{"formula": "Ta2Pt3S2Se8", "sg": "P-1", "case": "Bi substituting for Ta, 1 in 4", "xc": "r²SCAN+D3(BJ)", "density of states within about 0.4 eV of the Fermi energy [states/eV per atom]": 0.186}
{"formula": "InGa2AlSe6 (001)", "sg": "No. 15", "case": "6.5-Å-thick slab", "xc": "DFT (r2SCAN)", "E_vac − E_CBM [eV]": 4.31}
{"formula": "Ba3Mg2 (101)", "sg": "No. 123", "case": "12.6-Å-thick slab", "xc": "hybrid DFT (HSE06)", "density of states within about 0.2 eV of the Fermi energy [states/eV per atom]": 0.980}
{"formula": "Hf3CoGa3 (001)", "sg": "No. 12", "case": "12.4-Å-thick slab", "xc": "hybrid DFT (HSE06)", "calculated E_gap [eV]": 0.00}
{"formula": "MgTiOs2", "sg": "Cmmm", "xc": "DFT (PBEsol)", "V/N [A^3/atom]": 14.6}
{"formula": "Hf5Pt3", "sg": "P63/mcm", "xc": "r²SCAN+SOC", "density of states within about 0.4 eV of the Fermi energy [states/eV per atom]": 0.743}
{"formula": "BaRh2Sb", "sg": "No. 166", "xc": "PET-OMat-S (machine-learned potential)", "C44 [GPa]": 12.16, "Poisson's ratio (Hill)": 0.339, "polycrystalline P-wave velocity [km s⁻¹]": 3.669, "isotropic aggregate V_S [km s⁻¹]": 1.810, "θ_D from elastic constants [K]": 206.4}
{"formula": "Ca5Ge3", "sg": "No. 140", "case": "substitutional Sb on the Ge site (8-fold site), substituted fraction x = 1/12", "xc": "MS-PBEl", "density of states within about 0.4 eV of the Fermi energy [states/eV per atom]": 0.306}
{"formula": "θ-CuGa2", "sg": "P4/mmm", "case": "(001) surface, 17.3 Å film", "xc": "DFT (r2SCAN)", "E_surf [J/m²]": 1.11}
{"formula": "TiCoNiGa (110)", "sg": "No. 216", "case": "8.2-Å-thick slab", "xc": "DFT (r2SCAN)", "remark": "doubtful", "E_vac − E_F [eV]": 4.45}
{"formula": "Al2TaNbO8", "sg": "No. 8", "case": "neutral O vacancy (site 7 of 8), simulation box of 36 atoms", "xc": "hybrid DFT (HSE06)", "mean outward relaxation of the nearest neighbours around the defect [Å]": 0.010, "maximum change in position of a host atom [Å]": 0.058}
{"formula": "GeSiO4", "sg": "Cmmm", "case": "(010) surface, 15.3 Å film", "xc": "hybrid DFT (HSE06)", "E_vac − E_VBM [eV]": 8.87}
{"formula": "Y2Cr2C3", "sg": "C2/m", "case": "P substituting for C (3-fold site), 1 in 12", "xc": "PET-MAD-S 1.6 (machine-learned potential)", "ΔE_sub [eV]": -0.85}
{"formula": "EuFCl", "sg": "P4/nmm", "case": "(100) surface, 4.0 Å film", "xc": "DFT (PBEsol)", "magnetic moment [Bohr magnetons per atom]": 2.33}
{"formula": "LiCdI3", "sg": "No. 12", "case": "2D sheet, 1 ML", "xc": "r²SCAN+D3(BJ)", "cleavage energy [J/m²]": 0.19}
{"formula": "YTe2", "sg": "No. 129", "xc": "DFT (r2SCAN)", "remark": "doubtful", "density of states within about 0.4 eV of the Fermi energy [states/eV per atom]": 0.139}
{"formula": "Sc2Pd2Pb", "sg": "No. 127", "xc": "DFT (PBEsol)", "density of states within about 0.4 eV of the Fermi energy [states/eV per atom]": 0.549}
{"formula": "HfNiPdSn", "sg": "No. 216", "xc": "DFT (PBEsol)", "V/N [A^3/atom]": 16.2}
{"formula": "Co2ZnAl3", "sg": "P4/mmm", "case": "(101) surface, 10.9 Å film", "xc": "hybrid DFT (HSE06)", "remark": "doubtful: it includes the strain energy of another functional's geometry", "E_surf [J/m²]": 1.72}
{"formula": "BaCuSeF (100)", "sg": "No. 129", "case": "4.2-Å-thick slab", "xc": "r²SCAN+SOC", "remark": "doubtful: it includes the strain energy of another functional's geometry", "E_surf [J/m²]": 0.55}
{"formula": "V4WRu", "sg": "P4/mmm", "case": "(110) surface, 8.4 Å film", "xc": "DFT (r2SCAN)", "E_vac − E_F [eV]": 4.76}
{"formula": "Hf3NbAl2C2", "sg": "No. 156", "case": "substitutional Ge on the Al site (next to 6 Al, 3 Hf and 3 Nb), substituted fraction x = 1/8", "xc": "DFT (PBEsol)", "density of states within about 0.4 eV of the Fermi energy [states/eV per atom]": 0.323}
{"formula": "Ni6AlTe2", "sg": "No. 8", "case": "neutral Al vacancy, 36-atom supercell, elemental reference states", "xc": "N12", "remark": "doubtful: it includes the strain energy of another functional's geometry", "E_form [eV]": 4.19}
{"formula": "BaSrCa2Bi2S", "sg": "Fmm2", "xc": "PET-OMAD-S (machine-learned potential)", "mixing energy relative to Sr2Ca2Bi2S and Ba2Ca2Bi2S in the I4/mmm structure [meV/atom]": 1.357}
{"formula": "SrCu", "sg": "R-3m", "xc": "DFT (LDA)", "remark": "doubtful: it includes the strain energy of another functional's geometry", "enthalpy of formation [eV per atom]": -0.05}
{"formula": "MgScCu2 (110)", "sg": "No. 225", "case": "8.9-Å-thick slab", "xc": "optB88-vdW", "density of states within about 0.2 eV of the Fermi energy [states/eV per atom]": 0.771}
{"formula": "Sc6MnAs2", "case": "(10-10) film, about 12 Å thick (on the ordered crystal's own axes)", "xc": "PBEsol+DMFT", "largest long-lived d-shell local moment in the paramagnetic state [μB]": 0.266, "largest instantaneous d-shell magnetic moment [μB]": 2.059, "quasiparticle mass enhancement": 1.044}
{"formula": "Ni2Se3", "sg": "R-3c", "xc": "OFR2", "density of states within about 0.2 eV of the Fermi energy [states/eV per atom]": 0.585}
{"formula": "W4Mn5Cr3Ge2Si2", "sg": "No. 42", "xc": "HSEsol", "remark": "doubtful: it includes the strain energy of another functional's geometry", "mixing energy relative to W2Mn4GeSi and W2Cr4GeSi in the P4/mmm structure [meV/atom]": 103.7}
{"formula": "CaPtAl", "sg": "No. 57", "xc": "DFT (PBEsol)", "θ_D from elastic constants [K]": 265.4}
{"formula": "In2Si2O7", "sg": "C2/m", "case": "Pt substituting for In, 1 in 6", "xc": "DFT (PBEsol)", "ΔE_sub [eV]": 4.99}
{"formula": "VIr2 (001)", "sg": "No. 141", "case": "5.8-Å-thick slab", "xc": "DFT (PBEsol)", "density of states within about 0.2 eV of the Fermi energy [states/eV per atom]": 1.316, "largest single-site spin moment (m_max) [μB]": 0.000}